Y4Ag3Cd in P4/mmm by DFT (PBEsol) => volume 23.5 Å³ per atom
Sc10MnRu in P-1, No. 2 by MACE-MPA-0 (machine-learned potential) => bulk modulus 51 GPa
InAu2Sb3 in Imm2 by r²SCAN+D3(BJ) (remark: doubtful: it includes the strain energy of another functional's geometry) => formation energy 0.00 eV per atom
Mn3Sn2Se2 in R-3m, No. 166, AFM, alternating (0001) planes by HSE06 hybrid DFT => largest spin moment on one atom 3.478 μB
In2Zr2Se3S3 in Pm, +2% biaxial strain in the (001) plane by r2SCAN meta-GGA => calculated band gap 0.00 eV
CH4N2Te in Pnma, No. 62 by optB88-vdW => calculated band gap 2.70 eV
CoPd4 in I4/mmm, spins parallel by DFT (PBEsol) => volume 13.8 Å³ per atom
Ba3HfZr2As6 in C2/m, No. 12 by HSE06 hybrid DFT => volume 26.7 Å³ per atom
Ba2CrNbO6 in Fm-3m, No. 225, +1.6% axial strain along [111] at fixed cross-section by DFT (PBEsol) (remark: not the ground state; doubtful) => hole mass (harmonic mean over directions) 2.808 m_e
CHN5O3 in Cc, No. 9 by GW (G₀W₀@LDA) => calculated band gap 6.46 eV
Sc4IrCoPt2 in R-3m, No. 166 by DFT (PBEsol) => magnetic moment 0.09 μB per atom
MgHgGe2P4 in I-4, No. 82 by MS-PBEl => formation energy -0.17 eV per atom
Ca2AuO2Cl in R-3m, No. 166, -2% equibiaxial strain in (0001) by rSCAN => electron effective mass 0.58 electron masses
Hf2OBr5 in I4/mmm, No. 139 by SevenNet-l3i5 (machine-learned potential) => bulk modulus 45 GPa
Co2Ni2Cu3 in Imm2, No. 44 by PBEsol+DMFT => largest lasting moment of a d shell in the paramagnet 1.228 μB, largest instantaneous moment of a d shell 1.699 μB, mass enhancement of the quasiparticles 3.073
Mg2HfZrN4 in P2/m, No. 10 by LDA+U => hole mass (harmonic mean over directions) 0.471 m_e
GaB2NP2 in P3m1, No. 156, keeping the GaB2NAs2 lattice by DFT-LDA => calculated smallest direct gap 0.636 eV
Li2SnF6 in P321 by HSE06 hybrid DFT => electron effective mass 0.75 electron masses
Rb2NaFeBr6 in Fm-3m, No. 225, keeping the Cs2NaFeBr6 lattice by HSE06 hybrid DFT (remark: doubtful) => hole mass (harmonic mean over directions) 1.329 m_e
MgGa2SnN4 in Pmm2, No. 25 by MS2 => calculated band gap 0.67 eV
MgNbCo4Ga2 in P4/mmm, No. 123 by MACE-MPA-0 (machine-learned potential) => shear modulus (Hill average) 72.83 GPa, Young's modulus (Hill average) 187.8 GPa, elastic constant C11 274.2 GPa, elastic constant C12 54.64 GPa, elastic constant C13 118.6 GPa, elastic constant C33 205.7 GPa
CuInI4 in C2/m, No. 12 by PBE0 => calculated band gap 1.40 eV
MoW2Se4Te2 in P3m1 by PET-OMat-S (machine-learned potential) (remark: doubtful: it includes the strain energy of another functional's geometry) => formation energy -0.43 eV per atom
NbRuCoAl in Pmmm, No. 47 by BEEF-vdW => density of states within about 0.2 eV of the Fermi level 0.588 states/eV per atom, mean Fermi velocity 3.283 10⁵ m/s, spin polarisation near the Fermi level 58.46 %, largest spin moment on one atom 0.855 μB, magnetocrystalline anisotropy (positive for an easy axis) 0.029 meV/atom, magnetocrystalline anisotropy per volume (positive for an easy axis) 0.342 MJ/m³